Calculated properties

Task: estimate the a mean-field microkinetic model on rev-vdW-DF2 (worse than guessing on published processes) result for thermal ALD of Ir on Ir(111) from IrF6, then B2H6 (doses: 10 Pa for 2 s then 100 Pa for 10 s, with 5 s purges) (remark: this model missed its lab check; saturation is unsure, as dense layers rebuild the surface; no growth of Ir; that may be false, as this functional puts deposition too far uphill).
Answer: net Ir growth per cycle (200 °C) 0.021 atoms/nm²

Task: estimate the a mean-field microkinetic model on optB88-vdW//rev-vdW-DF2 (worse than guessing on published processes) result for thermal ALD of IrSi on Si-terminated IrSi(011) (axes b < a < c) from IrCl(CO)3, then Si2H6 (doses: 10 Pa for 2 s then 100 Pa for 10 s, with 5 s purges) (remark: this model missed its lab check; growth from the precursor alone may be false; the model has no sink for the precursor's carbon, so any that stays limits growth; some by-products' volatility is assumed; unlimited, CVD-like growth from an endless supply of gas, off the film's composition; the amount may depend on the film's assumed reach).
Answer: net Ir growth per cycle (400 °C) 65 atoms/nm² and net Si growth per cycle (400 °C) 110 atoms/nm²